Formula; Space group; Method; Formation energy [eV/atom]
C7H9NO2S; P1, No. 1; r²SCAN+D3(BJ); -0.29